First-principles data

r²SCAN on HSE06 geometries predicts that F on O's site next to Mg on Al's site in θ-Al2O3 [C2/m] (charge -1, spin 1/2, on the O site with 3 Al at a mean 1.83 Å and the Al site with 6 O at a mean 1.93 Å, about C1 symmetry, nucleus: Mg with 5 O at 1.97 to 2.16 Å and 1 F at 2.14 Å, part of the defect, 3.23 Å from the atom with the most spin) (remark: this charge is never the stable one) has a ²⁵Mg quadrupolar coupling constant CQ of 11.3 MHz and a net spin within the atom's Voronoi cell of 0.021 electrons.
PBEsol on HSE06 geometries gives Ni on Mg's site in MgO [Fm-3m] (charge +1, spin 1/2, about D4h symmetry, nucleus: Mg with 6 O at 2.07 to 2.31 Å, 4.25 Å from the atom with the most spin, mean of 4 alike) a ²⁵Mg quadrupolar coupling constant CQ of 6.51 MHz and a net spin within the atom's Voronoi cell of 0.001 electrons.
HSE06 hybrid DFT gives a complex of Mg substituting for Si and As substituting for Si in 4H-CSi (4H polytype, charge +1, spin 1, on the hexagonal site of Si and the quasi-cubic site of Si, about Cs symmetry, nucleus: Mg with 4 C at 2.07 to 2.13 Å, part of the defect, 2.13 Å from the atom with the most spin) a ²⁵Mg quadrupolar coupling constant CQ of -11.7 MHz, a nuclear quadrupole coupling asymmetry η of 0.27, a net spin within the atom's Voronoi cell of 0.101 electrons, a local s-channel spin population (PAW-sphere projection) of -0.007 electrons, a p-orbital spin population in the atom's PAW sphere of 0.037 electrons and a d contribution to the site's PAW-sphere spin magnetisation of 0.013 electrons.
PBEsol on HSE06 geometries predicts that a complex of Si substituting for Hf and Mg substituting for Hf in HfO4Zr [Pc, #7] (polar orthorhombic phase, Hf and Zr in alternate (001) planes, charge -1, spin 1/2, about C1 symmetry, nucleus: Mg with 6 O at 2.02 to 2.42 Å, part of the defect, 5.24 Å from the atom with the most spin) (remark: this charge is never the stable one) has a ²⁵Mg quadrupolar coupling constant CQ of 4.72 MHz and a net spin within the atom's Voronoi cell of 0.000 electrons.
r²SCAN on HSE06 geometries predicts that Mg on C's site next to a vacancy of C in C [Fd-3m] (charge -3, spin 1/2, about Ci symmetry, nucleus: Mg with 6 C at 2.05 to 2.07 Å, part of the defect, 2.06 Å from the atom with the most spin) has a ²⁵Mg quadrupolar coupling constant CQ of -10.6 MHz and a net spin within the atom's Voronoi cell of 0.028 electrons.
DD-PBE0 on HSE06 geometries gives Mg substituting for Ge in α-quartz GeO2 (charge +2, spin 2, about C1 symmetry, nucleus: Mg with 5 O at 2.00 to 2.24 Å, part of the defect, 3.42 Å from the atom with the most spin) (remark: a lower, rearranged state exists; the ground state is unsure) a ²⁵Mg quadrupolar coupling constant CQ of -12.1 MHz and a net spin within the atom's Voronoi cell of -0.007 electrons.
DD-PBE0 on HSE06 geometries predicts that a complex of Mg substituting for Al and B substituting for Al in 2H-AlN (charge +1, spin 1, about Cs symmetry, nucleus: Mg with 4 N at 1.99 to 2.35 Å, part of the defect, 2.88 Å from the atom with the most spin) has a ²⁵Mg quadrupolar coupling constant CQ of 23.2 MHz and a net spin within the atom's Voronoi cell of 0.021 electrons.